Task: estimate the PBEsol ΔSCF on r²SCAN+rVV10 geometries result for a surface Ta atom (bonded to 5 N, and to N of the adsorbate; 0.5 Å below the adsorbate-free surface's top heavy atom) beside intact adsorbed pyridine on clean, distorted cubic TaN(100) surface (surface coverage 0.65 nm⁻²) (remark: its lab check passed, but had no case like this; the thin slab distorts; the surface is metastable, as it has a lower form; the slab is probably too thin, so it may be 0.4 eV off).
Answer: ΔEB(Ta 4f7/2) relative to the substrate line -0.07 eV